{"formula": "Zr5CdPb3", "sg": "P63/mcm, hexagonal", "xc": "HSE06, intrinsic part, bands filled at 300 K", "spin Hall conductivity (HSE06) [ħ/e S/cm]": -213, "HSE06 spin Hall conductivity with spin polarization parallel to the spin current [ħ/e S/cm]": 104}
{"formula": "LiIr", "sg": "P-6m2", "xc": "HSE06, intrinsic part, bands filled at 300 K", "spin Hall conductivity (HSE06) [ħ/e S/cm]": 686, "HSE06 spin Hall conductivity with spin polarization parallel to the spin current [ħ/e S/cm]": 62}